DFT results

According to PET-OMat-S (machine-learned potential), the (10-10) surface of Ru5Rh (R32) (4.0 Å film) has a surface energy γ of 3.00 J m⁻².

At the r2SCAN+rVV10 level, the (001) V7Mo2 surface (C2/m, monoclinic) (8.5 Å film) shows a surface energy γ of 3.25 J m⁻².

According to hybrid DFT (HSE06), the (110) SrNiIn4 surface (Cmcm, orthorhombic) (12.9 Å film) (remark: doubtful: it includes the strain energy of another functional's geometry) has a surface energy γ of 0.81 J m⁻².

At the DFT (r2SCAN) level, the (010) Sn2Si3C4Ge surface (Imm2, orthorhombic) (5.1 Å film) shows a surface energy γ of 1.50 J m⁻².

According to DFT-LDA, the (11-20) InBiTe2 surface (R3m, rhombohedral) (11.0 Å film) (remark: doubtful: it includes the strain energy of another functional's geometry) has a surface energy γ of 0.44 J m⁻².

At the DFT (PBEsol) level, the (100) LaZnRhGe2 surface (I-4m2, tetragonal) (6.2 Å film) shows a surface energy γ of 1.38 J m⁻².

According to DFT (r2SCAN), the (100) InSnBi surface (I4mm, tetragonal) (9.0 Å film) has a surface energy γ of 0.33 J m⁻².

According to hybrid DFT (HSE06), the (11-20) RbGeSbBr6 surface (P312, trigonal) (10.8 Å film) (remark: doubtful: it includes the strain energy of another functional's geometry) has a surface energy γ of 0.08 J m⁻².